* BaSr2Ag4 (Immm): HSE V/N 32 Å³ per atom
* MgZn2SeTe2 (Immm): SevenNet-0 (machine-learned potential) V/N 23 Å³ per atom
* PbSnO3 (Fd-3m), at 4 GPa: r2SCAN+SOC density of electronic states g(E) within roughly 0.4 eV on either side of the Fermi level 0.538 states/eV per atom
* VMn11B2C2 (Amm2): GGA-PBE largest local magnetic moment (spin contribution) 1.820 μB
* niobium oxytribromide (Aem2), keeping the VOBr3 lattice: r²SCAN electron band mass 4.79 m_0
* Ag4In4Se5S3 (P1), +1% biaxial strain in the (001) plane: GGA-PBEsol elastic strain energy 1.128 meV/atom, average of the two in-plane principal stresses (tension taken as positive) 0.724 GPa
* NaBiCl6 (R-3m): PET-OMat-S (machine-learned potential) (remark: without LO-TO splitting) ω_max(Γ) 274 cm-1
* TiMoAs2 (Pmc2_1), +2% strain applied along the [001] axis: r²SCAN a 3.411 Å, b-axis length 6.353 Å, unit-cell parameter c 6.223 Å, mass density 7.232 g cm⁻³, average distance from each atom to its closest neighbor 2.518 Å, smallest first-neighbour distance of titanium 2.509 Å
* SrAg2Pb2 (P4/nmm): HSE heat of formation -0.2 eV per atom
* Ti5Si (R32), at 5 GPa: r²SCAN density of electronic states g(E) within roughly 0.2 eV on either side of the Fermi level 0.777 states/eV per atom
* anorpiment (As2S3) (P-1): r2SCAN+D3(BJ) electron band mass 0.83 m_0
* Mg2CdZn2Te5 (I-4m2): revTPSS (remark: doubtful: it includes the strain energy of another functional's geometry) heat of formation -0.6 eV per atom
* Ta5Ni (P4/mmm): MACE-MPA-0 (machine-learned potential) compression modulus 204 GPa
* Ca2MoO5 (I4mm): AM05 (remark: doubtful) direction-averaged hole mass mh (harmonic mean) 2.241 m_0
* CaMg5ZnCu (C2/m): MACE-MPA-0 (machine-learned potential) Voigt–Reuss–Hill shear modulus 14.98 GPa, E_Hill 39.38 GPa, ω_max(Γ) of the simulation cell 260.4 cm-1, total-energy difference E − E(ordered Imm2) 1.391 meV/atom, polycrystalline Poisson's ratio ν (Hill average) 0.314, vL (polycrystal) 4.558 km s⁻¹
* VMo5 (Cmmm): r²SCAN compression modulus 262 GPa
* Au3Ag4 (Immm): r²SCAN heat of formation -0.1 eV per atom
* SbGa3Se6 (P2_1/m): rev-vdW-DF2 electron band mass 0.36 m_0
* InGaAl5P7 (R3m), (0001) biaxial strain, ε = -1%: HSE a 3.873 Å, unit-cell parameter c 67.52 Å, mass density 3.046 g cm⁻³, average distance from each atom to its closest neighbor 2.374 Å, smallest first-neighbour distance of phosphorus 2.351 Å, distance from P to its farthest first-shell neighbor 2.543 Å
* MnFeZrGe2 (I-4m2), under 1.5 GPa: GGA-PBEsol magnetic moment 0.7 μB/atom
* VRh3 (Pm-3m): vdW-DF-C09 density of electronic states g(E) within roughly 0.2 eV on either side of the Fermi level 0.591 states/eV per atom, mean Fermi velocity ⟨vF⟩ 4.905 10⁵ m/s
* B4BiAsSb2 (Amm2): r²SCAN electron band mass 0.27 m_0
* V4Pd4AgAu3 (C2): PET-OMat-S (machine-learned potential) heat of formation -0.1 eV per atom
* MgZn7O8 (Cm), (100) biaxial strain, ε = +0.8%: r²SCAN computed direct gap Eg,dir 1.508 eV
* La2C2P4ClF (Pm): HSE computed energy band gap 0.5 eV
* BaPbCoGe2 (I4mm): GGA-PBEsol (remark: without LO-TO splitting) ω_max(Γ) 221 cm-1
* Zn6TeS5 (P31m): DFT-LDA C13 47.86 GPa, C33 144.6 GPa, C44 25.27 GPa, polycrystalline Poisson's ratio ν (Hill average) 0.325, vL (polycrystal) 5.049 km s⁻¹, polycrystalline transverse sound velocity 2.573 km s⁻¹
* Hf3TiO8 (I-42m): RPA@r2SCAN heat of formation -3.6 eV per atom
* Cd4MgHgSe4Te2 (Pmm2), under 3 GPa: mTASK computed direct gap Eg,dir 1.655 eV
* Ti4Pd3Au (Pm): MACE-MPA-0 (machine-learned potential) (remark: without LO-TO splitting) ω_max(Γ) 211 cm-1
* Ca3Sc3Sn2TaO14 (P321): r²SCAN electron band mass 0.58 m_0
* GaAl5P5As (P3m1), (0001) biaxial strain, ε = -2.4%: r²SCAN direction-averaged hole mass mh (harmonic mean) 0.392 m_0, elastic strain energy 15.65 meV/atom, average of the two in-plane principal stresses (tension taken as positive) -5.145 GPa